Simulation summary

Q: What does r2SCAN give for HfZr3Ni2 (Fmm2) (remark: metallic, and in good metals electrons carry most of the heat)?
A: The Pugh ratio (K/G) is 5.08, the longitudinal sound velocity is 4.31 km/s, the speed of sound (transverse waves) is 1.70 km/s, the average elastic wave velocity v_m is 1.93 km/s, the Debye temperature (Θ_D) is 218 K and the minimum lattice thermal conductivity is 0.62 W/(m·K).

Q: What does r2SCAN give for Zr2PdPtSn2 (Pm)?
A: The heat of formation is -1.01 eV atom⁻¹.